Simulation summary

r2SCAN meta-GGA gives orthorhombic Sr2PdAuGa4 [Amm2, #38] an electrons per atom (filled shells, Pd 4d) of 9.3, a band centre from the Fermi level (filled shells, Pd 4d) of -3.51 eV, an electrons per atom (filled shells, Au 5d) of 9.5, a band centre from the Fermi level (filled shells, Au 5d) of -5.37 eV, an electrons per atom (filled shells, Ga 4s) of 1.3 and a band centre from the Fermi level (filled shells, Ga 4s) of -6.05 eV.